{"formula": "rhombohedral Rb3NbSe3Te", "sg": "#160", "xc": "HSE06", "volume [Å³/atom]": 39}
{"formula": "cubic VIr7", "sg": "#225", "xc": "r2SCAN", "volume [Å³/atom]": 14}